FeCl₂ (ferrous chloride) [R3̄m], free-standing 2D crystal, number of layers: 4 | LDA | mean density of states in a window of roughly ±0.2 eV centred on EF 0.817 states/eV per atom | spin polarization near EF -100 % | maximum atom-resolved spin moment 3.439 μ_B